- BaPd2 in P6/mmm: PET-OMAD-S (machine-learned potential) volume 25.3 Å³/atom